Computed values

* Cu3AuMg2 in R-3m, rhombohedral: EAM (force field) second-order elastic constant C44 33.20 GPa
* In2SbAl2As5 in R3m, on the lattice of In2GaAl2As5: PBEsol mean density of states in a window of roughly ±0.2 eV centred on EF 0.289 states/eV per atom
* hafnium disulfide (HfS2) in P6_3mc, hexagonal: PBE calculated direct band gap 1.913 eV
* V3As2Se3 in P-62m, hexagonal, +1.5% shear strain between [0001] and [1-100]: LDA (remark: not the ground state) net magnetization 0.37 μ_B/atom
* PbCa3F8 in Cmmm, orthorhombic, -1.5% biaxial strain in the (001) plane: PBE calculated band-gap energy 5.14 eV
* VMoS2Se2 in P-6m2, hexagonal, +1.5% biaxial strain in the (0001) plane: r²SCAN mean density of states in a window of roughly ±0.2 eV centred on EF 0.232 states/eV per atom, near-EF spin polarization -8.97 %, maximum local spin moment 1.104 μB
* barium sulfite (BaSO3) in P2_1/m, monoclinic: PBEsol average of the 9 shortest interatomic distances from the Ba site 2.825 angstrom
* cubic germanium telluride in Fm-3m, cubic: PBE+SOC calculated direct band gap 0.245 eV